Calculated properties

| compound | symmetry | system | method | result |
|---|---|---|---|---|
| monoclinic Ag₂ZnGa₂S₅ (silver zinc gallium sulfide) | #8 | - | PET-MAD-S 1.6 (machine-learned potential) | G_VRH 22.05 GPa; modulus of elasticity (Hill average) 59.38 GPa; Poisson's ratio (Voigt–Reuss–Hill average) 0.347; aggregate compressional wave velocity VP 4.535 km s⁻¹; aggregate shear-wave velocity VS 2.197 km s⁻¹; Debye temperature ΘD from the average sound velocity 265.9 K |
| monoclinic Sc₂GeSe₄ | #12 | - | MACE-MPA-0 (machine-learned potential) | G_VRH 26.67 GPa; modulus of elasticity (Hill average) 67.39 GPa; Poisson's ratio (Voigt–Reuss–Hill average) 0.263; aggregate compressional wave velocity VP 4.246 km s⁻¹; aggregate shear-wave velocity VS 2.407 km s⁻¹; Debye temperature ΘD from the average sound velocity 273.8 K |
| IrRh2Co2Pt3 | Fmmm | - | MACE-MPA-0 (machine-learned potential) | G_VRH 128.8 GPa; modulus of elasticity (Hill average) 332.1 GPa; Poisson's ratio (Voigt–Reuss–Hill average) 0.289; aggregate compressional wave velocity VP 5.183 km s⁻¹; aggregate shear-wave velocity VS 2.822 km s⁻¹; Debye temperature ΘD from the average sound velocity 387.6 K |
| W2Mo5 | I4/mmm | - | EAM (force field) | G_VRH 131.5 GPa; modulus of elasticity (Hill average) 343.2 GPa; C11 484.2 GPa; C12 197.2 GPa; C13 197.9 GPa; C33 485.7 GPa |
| Rb2PbHfSe4 | P2/m | on the lattice of K2PbHfSe4 | PET-OMat-S (machine-learned potential) | G_VRH 23.96 GPa; modulus of elasticity (Hill average) 60.50 GPa; Poisson's ratio (Voigt–Reuss–Hill average) 0.263; aggregate compressional wave velocity VP 3.486 km s⁻¹; aggregate shear-wave velocity VS 1.978 km s⁻¹; Debye temperature ΘD from the average sound velocity 211.7 K |
| Zr4VB3N2 | R-3m | - | PET-OMat-S (machine-learned potential) | G_VRH 115.3 GPa; modulus of elasticity (Hill average) 291.0 GPa; C11 340.9 GPa; C12 140.6 GPa; C13 135.2 GPa; C33 328.2 GPa |
| cubic Cr-Mn-Co compound CrMn₂Co | #225 | - | MEAM (force field) | G_VRH 55.54 GPa; modulus of elasticity (Hill average) 149.9 GPa; C11 199.7 GPa; C12 149.5 GPa; C44 93.72 GPa; Poisson's ratio (Voigt–Reuss–Hill average) 0.350 |
| rhombohedral HfTiFe₃Sb₂ (hafnium titanium iron antimonide) | #160 | - | MACE-MPA-0 (machine-learned potential) | G_VRH 79.42 GPa; modulus of elasticity (Hill average) 207.1 GPa; C11 286.1 GPa; C12 133.9 GPa; C13 119.7 GPa; C33 267.6 GPa |
| monoclinic HfZrO₄ (hafnium zirconate) | #6 | - | WC | G_VRH 76.50 GPa; modulus of elasticity (Hill average) 207.5 GPa; Poisson's ratio (Voigt–Reuss–Hill average) 0.356; aggregate compressional wave velocity VP 6.442 km s⁻¹; aggregate shear-wave velocity VS 3.043 km s⁻¹ |
| rhombohedral In₄BNSb₄ | #160 | - | PET-OMat-S (machine-learned potential) | G_VRH 14.88 GPa; modulus of elasticity (Hill average) 40.04 GPa; C11 52.69 GPa; C12 30.66 GPa; C13 35.57 GPa; C33 99.69 GPa |
| rhombohedral Mg₂CdZn₄O₇ (magnesium cadmium zinc oxide) | #160 | - | MACE-MPA-0 (machine-learned potential) | G_VRH 38.50 GPa; modulus of elasticity (Hill average) 103.9 GPa; C11 176.9 GPa; C12 82.97 GPa; C13 74.83 GPa; C33 214.6 GPa |
| Hg4Se3S | P-1 | - | PET-MAD-S 1.6+D3(BJ) (machine-learned potential) | G_VRH 10.22 GPa; modulus of elasticity (Hill average) 26.56 GPa; frequency of the highest optical mode at Γ in the computed cell 321.4 1/cm; relative energy E_rel (reference: Pm ordering) -0.511 meV/atom; Poisson's ratio (Voigt–Reuss–Hill average) 0.300 |
| orthorhombic VWB₄ (vanadium tungsten boride) | #51 | - | MACE-MPA-0 (machine-learned potential) | G_VRH 190.1 GPa; modulus of elasticity (Hill average) 470.4 GPa; Poisson's ratio (Voigt–Reuss–Hill average) 0.237; aggregate compressional wave velocity VP 7.722 km s⁻¹; aggregate shear-wave velocity VS 4.533 km s⁻¹; Debye temperature ΘD from the average sound velocity 738.4 K |
| trigonal Ga₆NP₄As | #156 | - | SevenNet-l3i5 (machine-learned potential) | G_VRH 33.93 GPa; modulus of elasticity (Hill average) 88.50 GPa; C11 123.2 GPa; C12 58.19 GPa; C13 41.85 GPa; C33 147.9 GPa |
| orthorhombic SiGe | #58 | at the lattice parameters of SiSn | GFN1-xTB (tight binding) | G_VRH 27.54 GPa; modulus of elasticity (Hill average) 70.85 GPa; Poisson's ratio (Voigt–Reuss–Hill average) 0.286; aggregate compressional wave velocity VP 5.462 km s⁻¹; aggregate shear-wave velocity VS 2.989 km s⁻¹; Debye temperature ΘD from the average sound velocity 330.2 K |
| rhombohedral Ag₃CuF₈ (silver copper fluoride) | #166 | - | PET-MAD-S 1.6 (machine-learned potential) | G_VRH 29.60 GPa; modulus of elasticity (Hill average) 80.74 GPa; C11 126.4 GPa; C12 78.59 GPa; C13 70.71 GPa; C33 215.8 GPa |
| trigonal Al₄B₂As₅Sb | #156 | - | PBEsol | G_VRH 41.86 GPa; modulus of elasticity (Hill average) 106.3 GPa; C11 131.9 GPa; C12 43.55 GPa; C13 41.50 GPa; C33 181.9 GPa |
| orthorhombic PbSnS₃ (lead tin sulfide) | #63 | - | LDA | G_VRH 27.06 GPa; modulus of elasticity (Hill average) 70.53 GPa; Poisson's ratio (Voigt–Reuss–Hill average) 0.303; aggregate compressional wave velocity VP 3.917 km s⁻¹; aggregate shear-wave velocity VS 2.082 km s⁻¹ |
| tetragonal CdHfN₂ (cadmium hafnium nitride) | #141 | - | PET-OMat-S (machine-learned potential) | G_VRH 82.96 GPa; modulus of elasticity (Hill average) 214.2 GPa; C11 311.9 GPa; C12 163.8 GPa; C13 119.5 GPa; C33 185.7 GPa |
| PtAg3 | Pm-3m | - | MACE-MPA-0 (machine-learned potential) | G_VRH 38.65 GPa; modulus of elasticity (Hill average) 104.2 GPa; C11 143.8 GPa; C12 98.60 GPa; C44 55.35 GPa; Poisson's ratio (Voigt–Reuss–Hill average) 0.347 |
| trigonal Pt-Co-Ni compound Pt₃Co₃Ni₄ | #156 | - | EAM (force field) | G_VRH 58.73 GPa; modulus of elasticity (Hill average) 159.4 GPa; C11 263.0 GPa; C12 165.1 GPa; C13 132.7 GPa; C33 288.6 GPa |
| hexagonal La-Pt-Ni-Pd compound La₂Pt₈NiPd | #191 | - | MACE-MPA-0 (machine-learned potential) | G_VRH 65.89 GPa; modulus of elasticity (Hill average) 175.3 GPa; frequency of the highest optical mode at Γ in the computed cell 278.5 1/cm; relative energy E_rel (reference: P6̄m2 ordering) -17.61 meV/atom; Poisson's ratio (Voigt–Reuss–Hill average) 0.331; aggregate compressional wave velocity VP 4.183 km s⁻¹ |
| HfZrNb4Mo2C6 | Pm | - | PET-OMat-S (machine-learned potential) | G_VRH 82.78 GPa; modulus of elasticity (Hill average) 223.0 GPa; Poisson's ratio (Voigt–Reuss–Hill average) 0.347; aggregate compressional wave velocity VP 6.451 km s⁻¹; aggregate shear-wave velocity VS 3.124 km s⁻¹; Debye temperature ΘD from the average sound velocity 448.5 K |
| tetragonal Co-Ni compound Co₄Ni₅ | #139 | - | SevenNet-0 (machine-learned potential) | G_VRH 72.57 GPa; modulus of elasticity (Hill average) 194.0 GPa; C11 313.1 GPa; C12 107.2 GPa; C13 171.3 GPa; C33 256.6 GPa |